Q: What does transition-state theory on PBEsol give for a single Hf adatom at an A step (with a square microfacet) of Pt(111) (remark: the same calculation in r2SCAN+rVV10 missed its lab check on barriers; the adatom is metastable, as it's lower once it enters or rearranges the surface)?
A: The per-path rate constant for adatom hopping on the terrace at 25 °C is 2e+09 s⁻¹, the per-path rate constant for adatom hopping on the terrace at 100 °C is 8.4e+09 s⁻¹, the per-path rate constant for adatom hopping on the terrace at 250 °C is 4.2e+10 s⁻¹ and the per-path rate constant for adatom hopping on the terrace at 400 °C is 1e+11 s⁻¹.

Task: estimate the transition-state theory on PBEsol result for isolated Co(ads) at step B (triangular microfacet) of Ru(0001) (remark: the same calculation in r2SCAN+rVV10 missed its lab check on barriers).
Answer: per-path rate constant for adatom hopping on the terrace at 25 °C 7.1e+06 s⁻¹, per-path rate constant for adatom hopping on the terrace at 100 °C 9.9e+07 s⁻¹, per-path rate constant for adatom hopping on the terrace at 250 °C 2e+09 s⁻¹ and per-path rate constant for adatom hopping on the terrace at 400 °C 1e+10 s⁻¹